Calculated properties

| crystal | system | functional | length of the shortest adsorbate-to-surface N-Mo bond [angstrom] | largest change in carbon-nitrogen bond length on adsorption [angstrom] |
|---|---|---|---|---|
| EtNH2 adsorbed on bare Mo(110) | molecular adsorption, coverage 0.89 nm⁻² | r²SCAN+rVV10 | 2.29 | 0.017 |